Simulation summary

SrCr(AsO4)2 [C2/m] / r2SCAN+U / mean electron mass 3.50 electron masses
TaFeNi [Imma] / r²SCAN / energy of formation -0.12 eV per atom